{"compound": "NbPd", "space_group": "P4/nmm", "method": "DFT-PBEsol", "formation energy [eV per atom]": -0.29}
{"compound": "ScGaO3", "space_group": "C2/m", "method": "DFT-PBEsol", "formation energy [eV per atom]": -2.52}
{"compound": "Ga6P4AsSb", "space_group": "P3m1", "method": "DFT-PBEsol", "formation energy [eV per atom]": -0.29}
{"compound": "Na2HgBrCl3", "space_group": "Amm2", "method": "BEEF-vdW", "formation energy [eV per atom]": -1.37}
{"compound": "ε-indium monoselenide", "method": "rVV10", "formation energy [eV per atom]": -0.48, "experimental value": "InSe (phase not stated): formation enthalpy -0.611 eV/atom (298 K, combustion calorimetry)"}
{"compound": "InZnGa6", "space_group": "P4/mmm", "method": "DFT-PBEsol", "formation energy [eV per atom]": 0.05}
{"compound": "InGa2BSb4", "space_group": "R3m", "method": "r2SCAN-L", "remark": "doubtful: it includes the strain energy of another functional's geometry", "formation energy [eV per atom]": 0.07}
{"compound": "TaNbCN", "space_group": "Imm2", "method": "r2SCAN+rVV10", "remark": "doubtful: it includes the strain energy of another functional's geometry", "formation energy [eV per atom]": -0.86}